First-principles data

We ran MVS on Cs2Tl3I2Br3 (C2/m) and found that its effective mass of electrons is 0.92 m₀. We ran EAM (force field) on Ti4NiAg (P4/mmm, #123) (-1% equibiaxial strain in (110)) and found that its strain-induced change in total energy is 1.444 meV atom⁻¹ and its mean in-plane normal stress in the tension-positive convention is -1.447 GPa. We ran HSEsol on Sn4Hg2S3Te3 (Pm, #6) (P = 4 GPa) and found that its theoretical electronic band gap is 0.70 eV. When Sn5S6Te4 (P3m1, #156) (+1.6% (0001) biaxial strain, out-of-plane dimension fixed) is calculated with HSE06+D3(BJ), the theoretical electronic band gap is 0.00 eV. We ran WC on MgSc2CSn (P4/mmm, #123) and found that its electronic DOS in a window of about ±0.2 eV centered on the Fermi energy is 0.148 states/eV per atom. We ran r²SCAN on Nb3Mo3PbGe (R3) (+2% uniaxial strain along [0001]) and found that its cell length a is 7.223 angstrom, its cell length c is 9.101 angstrom, its calculated density is 10.25 g/cm^3, its mean nearest-neighbour (NN) spacing is 2.594 angstrom, its minimum first-shell distance around Ge is 2.841 angstrom and its first-shell Ge bond distance (max.) is 2.891 angstrom. We ran HSE06+D3(BJ) on C18H8B2N4O4 (P-1, #2) and found that its theoretical electronic band gap is 1.14 eV. When Ru4IrCo (P3m1, #156) (-0.8% [11-20] uniaxial strain) is calculated with PET-OMat-S (machine-learned potential), the strain-induced change in total energy is 1.120 meV atom⁻¹ and the uniaxial stress σ (positive in tension) is -3.455 GPa.